Computed values

Q: What does PET-OMAD-S (machine-learned potential) give for tetragonal W$_2$Mo (No. 139)?
A: The formation enthalpy is 0.00 eV/atom.

Q: What does PBEsol give for a neutral Al vacancy defect (next to 3 Co) in rhombohedral CoCuAl$_3$ (No. 160) (35-atom cell, from the pure elements)?
A: The formation enthalpy is 1.46 eV.

Q: What does HSE06 give for orthorhombic GaAl$_5$P$_3$As$_3$ (No. 25)?
A: The calculated widest DOS gap near the Fermi level E$_F$ is 2.027 eV and the calculated HOMO-LUMO gap is 2.027 eV.

Task: estimate the PBEsol result for a (001) slab of tetragonal Pt$_2$Ni (No. 141) (22.8 Å film).
Answer: calculated band gap 0.00 eV

Task: estimate the PBEsol result for a (010) slab of monoclinic Ba$_2$CaWO$_6$ (No. 12) (5.9 Å film).
Answer: surface energy 0.93 J/m2

Task: estimate the PBEsol result for RhCoNiAl3 (P3m1).
Answer: calculated band gap 0.00 eV

Q: What does PET-OMAD-S (machine-learned potential) give for cubic Cu$_{12}$Al$_3$Ge (No. 229)?
A: The G$_{VRH}$ is 44.77 GPa, the E$_{Hill}$ is 120.6 GPa, the largest normal-mode wavenumber at the simulation cell's Brillouin-zone center is 289.7 cm-1, the enthalpy of mixing ΔH$_{mix}$ from the Pm$\bar{3}$m end members Cu$_3$Ge and Cu$_3$Al is -0.808 meV atom⁻¹, the Poisson's ratio (Hill) is 0.347 and the polycrystalline longitudinal sound velocity is 4.912 km s⁻¹.

Q: What does MS2 give for a (10$\bar{1}$0) slab of trigonal Pb$_5$SnS$_4$Se$_2$ (No. 164) (10.9 Å film)?
A: The ionization potential is 4.80 eV.